First-principles data

When a neutral Sr-on-Mg antisite (8-fold site) in Sr4Mg3Al in P4/mmm (32-atom cell) is calculated with DFT (r2SCAN), the electronic DOS in a window of about ±0.4 eV centered on the Fermi energy is 0.761 states/eV per atom.
We ran DFT (r2SCAN) on Mn_Ga in D03 Fe3Ga (1 out of 8) and found that its electronic DOS in a window of about ±0.4 eV centered on the Fermi energy is 0.660 states/eV per atom, its near-EF spin polarization is -46.98 %, its cell spin magnetic moment is 65.08 μ_B and its maximum site-projected spin moment is 3.107 μ_B.
We ran DFT (PBEsol) on CaCu3O4 in Cmmm (remark: doubtful: the moment doesn't fit the electron count, so bands are partly filled on this k-mesh) and found that its electronic DOS in a window of about ±0.4 eV centered on the Fermi energy is 0.354 states/eV per atom, its near-EF spin polarization is 3.15 % and its maximum site-projected spin moment is 0.150 μ_B.
We ran DFT (PBEsol) on Hg substituting for Ga in AgGaAl5 in P4/mmm (1 in 4) and found that its electronic DOS in a window of about ±0.4 eV centered on the Fermi energy is 0.401 states/eV per atom.
We ran HISS on YIrSi in Pnma, no. 62 and found that its electronic DOS in a window of about ±0.4 eV centered on the Fermi energy is 0.155 states/eV per atom.
We ran hybrid DFT (HSE06) on AgAu5 in P-1, no. 2 and found that its electronic DOS in a window of about ±0.4 eV centered on the Fermi energy is 0.221 states/eV per atom.
We ran r2SCAN+SOC on Ti_Ru^0 (next to 3 Ta and 5 Ti) in Ti4TaRu3Cu2 in Cm, no. 8 (30 atoms per supercell) and found that its electronic DOS in a window of about ±0.4 eV centered on the Fermi energy is 0.753 states/eV per atom.
When In2Ga5GeP2Sb6 in P1, no. 1 (closely spaced impurity pair) is calculated with vdW-DF-C09, the electronic DOS in a window of about ±0.4 eV centered on the Fermi energy is 0.108 states/eV per atom.